First-principles data

Crystal & Case & Theory & Remark & Result \\
\hline
(NH2 + H)/Si(100)-(2×1) (one pair on each dimer, every NH2 on the same side of the row) & etch step (*Si)2(*SiH)Si(NH2) + HF(g) + H2O(g) → (*Si)2SiF(NH2) + *SiH2 + H2O(g) (HF breaking the Si-Si dimer bond, with H2O as the proton's relay), 1.18 nm² surface cell & r2SCAN+rVV10 & this method missed its lab check on barriers & activation barrier relative to the adsorbed reactants 1.94 eV; transition-state energy minus the sum of the isolated reactant energies 0.61 eV; reverse barrier from the adsorbed products 2.59 eV \\
Nb(110) with 7.3 F/nm² on the terrace & etch step *NbOF2 + *F → NbOF3(g) (the Nb is an adatom, and takes F from the terrace), 1.23 nm² surface cell & RPBE//r2SCAN+rVV10 & not checked against measurements; a higher saddle may lie on the way & ΔE‡ 0.32 eV; reverse barrier from the adsorbed products 0.03 eV; overall barrier including desorption (largest rise from any state to a later one) 1.30 eV \\
Si0.5Ge0.5(100)-(2×1), with one F on each dimer atom & etch step H(g) → H (on its neighbour Si), with the surface's Ge-Si parted (the first reaction of H• near the Ge-Si back bond of (*Si)2GeF2; once the site has reacted with 1 F2), at a site where one Si atom starts bonded to Si at 2.35, Ge at 2.39, Ge at 2.39, Ge at 2.40 Å, 1.22 nm² cell & r2SCAN+rVV10 & this method missed its lab check on barriers; another bond may react more easily; no saddle was found; one random arrangement of the alloy; semilocal DFT tends to lower or remove radicals' barriers & activation barrier relative to the initial state 0.00 eV \\
amorphous WO3 with 4.1 OH per nm² (a model of tungsten's native oxide) & reaction O-H* + HfCl4 → O-HfCl3* + HCl at a full inhibitor layer of acetic acid (bound by AcOH + OH* → C2H3O2* + H2O; 3.4 per nm²), less one molecule per cell,, 1.46 nm² cell & r2SCAN+rVV10 & not checked against measurements; a structure isn't fully relaxed; one patch of a glass that a learned potential made & activation energy from the adsorbed state 0.92 eV \\
α-cristobalite SiO2(101) with 4.9 single silanols per nm² & reaction Hf-O-H* + TiCl4 → Hf-O-TiCl3* + HCl (next cycle's ligand exchange; following O-H* + HfCl4 → O-HfCl3* + HCl and then O-HfCl3* + H2O → O-HfCl2(OH)* + HCl and then O-HfCl2(OH)* + H2O → O-HfCl(OH)2* + HCl and then O-HfCl(OH)2* + H2O → O-Hf(OH)3* + HCl; the grafted Hf is bonded to one O and one OH of the surface), 1.63 nm² cell & ωB97M-V//r2SCAN+rVV10 & r2SCAN+rVV10 missed its lab check on barriers; a lower path may exist; other bonds change too & activation barrier from the start of the path 1.26 eV; ΔE‡ measured from the infinitely separated reactants -0.27 eV; reverse barrier from the adsorbed products 0.32 eV; overall energy barrier including desorption (largest rise from any state to a later one) 1.26 eV \\
Ge(110) with a monolayer of H (one on each outermost Ge atom) & etch step (*Ge)(*GeH)GeF2 + HCl(g) → (*Ge)GeClF2 + *GeH2 (HCl breaking the Ge-Ge chain bond; once the site has reacted with 1 HF), 1.36 nm² surface cell & rev-vdW-DF2//r2SCAN+rVV10 & r2SCAN+rVV10 missed its lab check on barriers & activation barrier relative to the adsorbed reactants 1.43 eV; transition-state energy minus the sum of the isolated reactant energies 1.15 eV; E_a,rev 0.75 eV \\
hydroxylated rutile SnO2(110) with 4.7 terminal OH and 4.7 bridging OH per nm² & reaction O-Sn(NMe2)3* + H2O → O-Sn(NMe2)2(OH)* + HNMe2 (co-reactant's ligand exchange; following O-H* + Sn(NMe2)4 → O-Sn(NMe2)3* + HNMe2; the grafted Sn is bonded to one O and one OH of the surface), 1.29 nm² surface cell & HSE06-D3(BJ)//r2SCAN+rVV10 & r2SCAN+rVV10 missed its lab check on barriers; a barrierless path may exist; a lower path may exist; sensitive to the slab's thickness & activation barrier relative to the adsorbed state 1.02 eV; ΔE‡ measured from the infinitely separated reactants 0.27 eV; reverse barrier from the adsorbed products 0.50 eV \\
bare TiN(100) surface & reaction Ru(tmm)(CO)3 → Ru(tmm)(CO)2* + CO* (Ru(tmm)(CO)3 = tricarbonyl(trimethylenemethane)ruthenium) at a full inhibitor layer of butanethiol (bound by BuSH → C4H9S* + ½ H2; 5.6 per nm²), 1.78 nm² supercell & optB88-vdW//r2SCAN+rVV10 & not checked against measurements; from a constrained structure, not a true saddle; its electronic state is in doubt; the inhibitors move aside, over an unknown barrier; the reference layer relaxed to a lower form & activation energy from the adsorbed state 5.87 eV \\